(0 1 0)-oriented AlGaP$_{3}$Tl surface (space group Imm2), 8.0 Å film / vdW-DF-cx / E$_{vac}$ − E$_{VBM}$ 5.26 eV